{"compound": "TaHfSeTeS2", "space_group": "No. 6", "method": "r²SCAN", "remark": "doubtful: it includes the strain energy of another functional's geometry", "mixing enthalpy with respect to Pm HfTaSeTe3 and Pm HfTaSeS3 [meV/atom]": 20.71}